DFT results

* Zn2Cu2PdTi2(10-11) slab [R-3m], 10.8 Å film: r2SCAN density of states within about 0.2 eV of the Fermi energy 0.591 states/eV per atom, spin polarisation near the Fermi level 12.35 %, maximum local spin moment 1.283 Bohr magnetons